Computed values

DFT (r2SCAN) gives TiAu$_3$ (space group #59) a formation energy of -0.35 eV per atom. DFT (r2SCAN) predicts that tetragonal ErRu₂P₂ (space group #139) has an atomic volume of 15.3 Å³ per atom. DFT (r2SCAN) predicts that rhombohedral K₃TbF₆ (space group #146) has a maximum electromechanical coupling coefficient k_t² of 3.3 %, a maximum longitudinal piezoelectric strain coefficient of 12.6 pC/N, a maximum longitudinal piezoelectric stress coefficient of 0.25 C/m2, a largest transverse piezoelectric stress coefficient e$_{31}$,f of a film clamped in plane of 0.19 C/m2, a largest g$_{33}$ over all crystal orientations of 211.2 mV m/N and a largest ratio of the squared effective piezoelectric coefficient e$_{31}$,f to the absolute permittivity of 0.6 GPa. DFT (r2SCAN) gives RbTlBi$_2$S$_4$ (space group #166) a ρ of 6.18 g/cm³, a signed distance to the hull of all other phases (positive above) of 0 meV/atom and an E$_{coh}$ per atom of 3.10 eV per atom. DFT (r2SCAN) gives ScBe2H (space group P-6m2) a formation energy of -0.15 eV per atom. DFT (r2SCAN) predicts that LiAgAl$_2$ (space group #225) has a ρ of 4.53 g/cm³, a signed distance to the hull of all other phases (positive above) of 61 meV/atom and a DOS at the Fermi level of 0.21 per eV per atom. DFT (r2SCAN) gives Pd$_3$Hg$_2$O$_2$ (space group #166) a formation energy of -0.34 eV per atom. Slack's formula on r2SCAN's elastic constants predicts that Sr2(CO3)(SeO3) (space group Pm) has a lattice thermal conductivity at 300 K from the Slack model of 3.3 W/(m·K).